DFT results

formula, symmetry, functional, remark, ΔE_mix vs. P63/mmc Ti and P63/mmc Ni [meV per atom]
Ti3Ni, P6_3/mmc, RPA@PBEsol, doubtful: it includes the strain energy of another functional's geometry, -71.02